DFT results

SevenNet-l3i5 (machine-learned potential) gives the (11-20) surface of Mo2GaC [R3m] (7.5 Å film) a surface energy of 2.15 J/m².